DFT results

Formula & Symmetry & Method & Remark & Result & expt. \\
\hline
Hf2TaNb3N6 & R32 & WC & doubtful: it includes the strain energy of another functional's geometry & formation energy per atom -1.7 eV atom⁻¹ & - \\
ScRhPtPd & Pmmm, #47 & DFT (LDA) & - & V/N 15 A^3/atom & - \\
MgNb2O6 & Amm2 & hybrid DFT (HSE06) & - & ρ 3.313 g/cm3; mean nearest-neighbor separation 1.854 angstrom; cell length a 5.484 angstrom; cell length b 5.506 angstrom; c-axis length 10.16 angstrom; first-shell ⟨d⟩ at the Nb site 1.881 angstrom & MgNb2O6 (magnocolumbite, Pbcn): density 4.99 g/cm³ \\
ordered Sr$_{0.5}$Ca$_{1.5}$Zn & P4mm, #99 & hybrid DFT (HSE06) & - & D(E) averaged from about 0.2 eV below to about 0.2 eV above E$_{F}$ 0.656 states/eV per atom & - \\
ZrScAg$_{8}$ & P4/m, #83 & DFT-PBEsol & - & lowest zone-center optical phonon frequency (negative if imaginary) 87.07 1/cm & - \\
VRuNi$_{2}$ & P4/mmm, #123 & DFT (r2SCAN) & - & ρ 9.534 g/cm3; mean nearest-neighbor separation 2.500 angstrom; cell length a 3.535 angstrom; c-axis length 3.754 angstrom; mean Ni-site bond distance (CN = 12) 2.552 angstrom & - \\
cubic tungsten trioxide & - & DFT (r2SCAN) & without LO-TO splitting & ω$_{max}$(Γ) 576 1/cm & - \\
Mg$_{4}$STe$_{2}$Se & Pm, #6 & vdW-DF-C09 & - & V/N 29 A^3/atom & - \\